First-principles data

formula, symmetry, case, method, remark, result
(101) surface of α-cristobalite SiO2 bearing 2.4 trimethylsiloxy and 2.4 OH groups per square nanometer, -, "C atom (in a molecule with no bond to the surface; bonded to 3 H and C) of intact adsorbed acetic acid, coverage 0.61 per nm²", r2SCAN+rVV10, "one of several forms of this termination; at best metastable, as a reacted form is lower", d(C–H) 1.09 angstrom; interatomic distance between bonded C atoms 1.50 angstrom; height above the topmost non-hydrogen atom of the adsorbate-free surface 0.5 angstrom
non-crystalline HfO2 carrying 6.7 OH per nm² of surface, -, "C atom (in CHO2; bonded to H and 2 O) of reacted HCOOH (split into CHO2 (on Hf) and H (on O)), coverage 0.84 per nm²", r2SCAN+rVV10, "one small patch, and a learned potential made the glass; other products may be lower", d(C–H) 1.10 angstrom; C-O bond length (min) 1.25 angstrom; maximum bond distance r_max(C–O) 1.26 angstrom; height above the topmost non-hydrogen atom of the adsorbate-free surface -0.7 angstrom
monoclinic zirconium(IV) oxide, -, "H interstitial defect next to C incorporated on the O sublattice, charge -1, at a 4-fold site of O, C1 symmetry", RPBE at r2SCAN's lattice, the structure may be metastable in r2SCAN, C–H bond length at the defect 1.108 angstrom
pristine surface of amorphous InGaZnO4, -, "C atom (bonded to 3 H and Si; one of 3 alike) of intact adsorbed SiMe3(NMe2), coverage 0.86 per nm²", r2SCAN+rVV10, "one small patch, and a learned potential made the glass", d(C–H) 1.09 angstrom; d(C–Si) 1.86 angstrom; height above the topmost non-hydrogen atom of the adsorbate-free surface 1.1 angstrom
monoclinic gallium sesquioxide, -, "H interstitial defect next to C incorporated on the O sublattice, charge +3, at a 3-fold site of O, C1 but nearly Cs symmetry", HSE06 at r2SCAN's lattice, -, C–H bond length at the defect 1.091 angstrom
hydroxylated α-Al2O3(0001) surface with 15.3 bridging OH groups per nm², -, "C atom (bonded to 2 H, C and Al; one of 3 alike) of intact adsorbed AlEt3, coverage 0.73 per nm²", r2SCAN+rVV10, -, d(C–H) 1.10 angstrom; interatomic distance between bonded C atoms 1.54 angstrom; d(C–Al) 2.01 angstrom; height above the topmost non-hydrogen atom of the adsorbate-free surface 2.8 angstrom
Ir(111) with a quarter monolayer of O adsorbed at fcc hollows in a (2×2) pattern, -, "C atom (in C2H5; bonded to 2 H and C, and to Ir of the surface) of reacted GaEt3 (split into C2H5Ga (on Ir and O), C2H5 (on O) and C2H5 (on Ir)), coverage 0.98 per nm²", r2SCAN+rVV10, other products may be lower, d(C–H) 1.09 angstrom; interatomic distance between bonded C atoms 1.51 angstrom; length of the C-Ir bond to the substrate 2.13 angstrom; height above the topmost non-hydrogen atom of the adsorbate-free surface 1.0 angstrom
"Ru(0001), with a full layer of H in fcc hollows", -, "C atom (in C7H20NSi, which has no bond to the surface; bonded to 3 H and Si; C-Si 1.85 Å; one of 2 alike) of reacted SiMe3(NEt2) (turned into C7H20NSi (with H from the slab, with no bond to the surface)), coverage 0.99 per nm²", r2SCAN+rVV10, other products may be lower, d(C–H) 1.09 angstrom; height above the topmost non-hydrogen atom of the adsorbate-free surface 3.9 angstrom
"Si(100)-(2×1), with one H on each dimer atom", -, "C atom (in C12H30HfN3; bonded to 3 H and C; one of 6 alike) of the adsorbed product of the step Si-H* + Hf(NEt2)4 → Si-Hf(NEt2)3* + HNEt2, coverage 0.85 per nm²", r2SCAN+rVV10, the product may have lower forms, d(C–H) 1.09 angstrom; interatomic distance between bonded C atoms 1.52 angstrom; height above the topmost non-hydrogen atom of the adsorbate-free surface 4.4 angstrom
hydroxylated anatase TiO2(001) slab with 4.7 terminally bound OH per nm² of surface, -, "C atom (bonded to 2 H, C and S) of intact adsorbed EtSH, coverage 0.78 per nm²", r2SCAN+rVV10, the real surface's full reconstruction is left out, d(C–H) 1.09 angstrom; interatomic distance between bonded C atoms 1.52 angstrom; d(C–S) 1.83 angstrom; height above the topmost non-hydrogen atom of the adsorbate-free surface 1.6 angstrom
β-Si3N4 (0001) with surface densities of 6.0 nm⁻² for NH2 and 6.0 nm⁻² for NH, -, "C atom (in C3H9AlNO; bonded to H, O and 2 C) of the adsorbed product of the step N-AlMe(OiPr)* + NH3 → N-Al(NH2)(OiPr)* + CH4 (earlier: AlMe2(OiPr) monomer binds at N-H and loses Me as CH4), coverage 0.67 per nm²", r2SCAN+rVV10, the product may have lower forms, d(C–H) 1.10 angstrom; d(C–O) 1.43 angstrom; min. C-C bond distance 1.52 angstrom; d_max(C–C) 1.53 angstrom; height above the topmost non-hydrogen atom of the adsorbate-free surface 2.1 angstrom
pristine Rh(111), -, "C atom (bonded to H, C and 2 Co) of intact adsorbed dicobalt hexacarbonyl tert-butylacetylene, coverage 1.01 per nm²", r2SCAN+rVV10, "at best metastable, as a reacted form is lower", d(C–H) 1.08 angstrom; interatomic distance between bonded C atoms 1.33 angstrom; C-Co bond length (min) 1.94 angstrom; maximum bond distance r_max(C–Co) 1.95 angstrom; height above the topmost non-hydrogen atom of the adsorbate-free surface 3.6 angstrom
pristine RuAl (110) facet, -, "C atom (bonded to H, 2 C and Ru; C-C 1.44 to 1.46 Å, C-Ru 2.12 Å; one of 2 alike) of intact adsorbed Ru(EtCp)2, coverage 1.00 per nm²", r2SCAN+rVV10, "partly dissociated, with a bond stretched by over 18%; at best metastable, as a reacted form is lower", d(C–H) 1.09 angstrom; height above the topmost non-hydrogen atom of the adsorbate-free surface 3.4 angstrom
"clean (010)-oriented NiSi surface (Pnma convention, b shorter than a and c)", -, "C atom (in CH3; bonded to 3 H, and to Si of the surface) of reacted AlMe3 (split into C2H6Al (on Ni and Si) and CH3 (on Si)), coverage 0.89 per nm²", r2SCAN+rVV10, "the thin slab distorts; the surface is metastable, as it has a lower form; other products may be lower", d(C–H) 1.09 angstrom; length of the C-Si bond to the substrate 1.89 angstrom; height above the topmost non-hydrogen atom of the adsorbate-free surface 2.0 angstrom
gaseous cyclopentadiene (CpH), -, "C atom (bonded to H and 2 C; C-C 1.35 to 1.46 Å; one of 2 alike), isolated molecule", r2SCAN+rVV10, -, d(C–H) 1.08 angstrom
"gaseous bis(N,N'-diisopropylacetamidinato)magnesium (Mg(iPr-amd)2)", -, "C atom (bonded to H, N and 2 C; one of 4 alike), isolated molecule", r2SCAN+rVV10, -, d(C–H) 1.10 angstrom; d(C–N) 1.45 angstrom; min. C-C bond distance 1.52 angstrom; d_max(C–C) 1.53 angstrom
pristine AlN (10-10) facet, -, "C atom (bonded to H and 2 C; one of 5 alike) of intact adsorbed MgCp2, coverage 1.08 per nm²", r2SCAN+rVV10, "partly dissociated, with a bond stretched by over 18%", d(C–H) 1.07 angstrom; interatomic distance between bonded C atoms 1.41 angstrom; height above the topmost non-hydrogen atom of the adsorbate-free surface 2.2 angstrom
pristine Mo(110), -, "C atom (bonded to H and 2 C; one of 2 alike) of intact adsorbed MgCp2, coverage 0.89 per nm²", r2SCAN+rVV10, "partly dissociated, with a bond stretched by over 18%", d(C–H) 1.08 angstrom; min. C-C bond distance 1.38 angstrom; d_max(C–C) 1.43 angstrom; height above the topmost non-hydrogen atom of the adsorbate-free surface 3.4 angstrom
C (carbon), #227, "H interstitial defect next to interstitial C, charge -1, Cs symmetry", PBEsol at r2SCAN's lattice, -, C–H bond length at the defect 1.029 angstrom
"bare Ge(100), with buckled dimers (p(2×2))", -, "C atom (bonded to 3 H and C; one of 2 alike) of intact adsorbed acetylacetone (enol), coverage 0.78 per nm²", r2SCAN+rVV10, -, d(C–H) 1.09 angstrom; interatomic distance between bonded C atoms 1.49 angstrom; height above the topmost non-hydrogen atom of the adsorbate-free surface 2.8 angstrom
pristine W(110), -, "C atom (in CH3Al; bonded to 3 H and Al) of reacted AlMe3 (split into CH3Al (on W) and 2 × CH3 (on W)), coverage 0.88 per nm²", r2SCAN+rVV10, other products may be lower, d(C–H) 1.09 angstrom; d(C–Al) 1.96 angstrom; height above the topmost non-hydrogen atom of the adsorbate-free surface 4.0 angstrom
gaseous dimethyl disulfide (Me2S2), -, "C atom (bonded to 3 H and S; one of 2 alike), isolated molecule", r2SCAN+rVV10, -, d(C–H) 1.09 angstrom; d(C–S) 1.81 angstrom
pristine Cu(111), -, "C atom (bonded to H, C and N; 4.3 Å above the adsorbate-free surface's top heavy atom) of intact adsorbed imidazole, coverage 1.14 per nm²", r2SCAN+rVV10, -, d(C–H) 1.08 angstrom; interatomic distance between bonded C atoms 1.36 angstrom; d(C–N) 1.38 angstrom
gaseous ethanol (EtOH), -, "C atom (bonded to 3 H and C), isolated molecule", r2SCAN+rVV10, -, d(C–H) 1.09 angstrom; interatomic distance between bonded C atoms 1.51 angstrom
pristine TiN (100) facet, -, "C atom (bonded to 2 H and 2 C; one of 2 alike) of intact adsorbed BuNH2, coverage 0.86 per nm²", r2SCAN+rVV10, -, d(C–H) 1.10 angstrom; interatomic distance between bonded C atoms 1.52 angstrom; height above the topmost non-hydrogen atom of the adsorbate-free surface 3.4 angstrom
pristine GaN (10-10) facet, -, "C atom (bonded to 3 H and C) of intact adsorbed EtOH, coverage 1.01 per nm²", r2SCAN+rVV10, "at best metastable, as a reacted form is lower", d(C–H) 1.09 angstrom; interatomic distance between bonded C atoms 1.51 angstrom; height above the topmost non-hydrogen atom of the adsorbate-free surface 3.1 angstrom
gaseous triethylphosphine (PEt3), -, "C atom (bonded to 3 H and C; one of 3 alike), isolated molecule", r2SCAN+rVV10, -, d(C–H) 1.09 angstrom; interatomic distance between bonded C atoms 1.53 angstrom
"gaseous (1,5-cyclooctadiene)(ethylcyclopentadienyl)iridium (Ir(EtCp)(cod))", -, "C atom (bonded to H, 2 C and Ir; C-C 1.42 to 1.44 Å, C-Ir 2.28 Å; one of 2 alike), isolated molecule", r2SCAN+rVV10, -, d(C–H) 1.08 angstrom
hydroxyl-covered MgO(111) bearing 13.1 bridge-bonded OH per nm², -, "C atom (in C2H5S, which has no bond to the surface; bonded to 2 H, C and S) of the adsorbed product of the step OH* + EtSH → SEt* + H2O, coverage 1.09 per nm²", r2SCAN+rVV10, the product may have lower forms, d(C–H) 1.09 angstrom; interatomic distance between bonded C atoms 1.52 angstrom; d(C–S) 1.83 angstrom; height above the topmost non-hydrogen atom of the adsorbate-free surface 2.4 angstrom